## intact Si-Si bond near the interface of SiO2 atop strain-relaxed Si0.25Ge0.75(001), 0.4 Å into the Si0.25Ge0.75 from interface 1, at a site bonded to 1 Ge + 1 O + 2 Si
HSE06 results
remark: one site in one model; shallow levels aren't counted
stable charge across the gap of Si0.25Ge0.75: 0.00 e